First-principles data

1. B20 AlPt, Sn_Pt defect, 1 in 16: DFT (r2SCAN) lattice constant a 4.920 Å, ⟨dNN⟩ (dopant site, 7-fold coordination) 2.826 Å, change in cell volume per atom 2.600 %
2. HP3-silicon disulfide, Ru_Si defect, 1 in 8: r2SCAN0 (remark: doubtful) calculated widest gap in the density of states around EF 2.448 eV
3. LaIrSiN (P4/nmm), C substituting for N, 1 in 8: hybrid DFT (HSE06) mean density of states in a window of roughly ±0.4 eV centred on EF 0.222 states/eV per atom
4. cubic perovskite strontium titanium oxide, W_Ti defect, 1 in 8: TM substitution energy E_sub 4.0 eV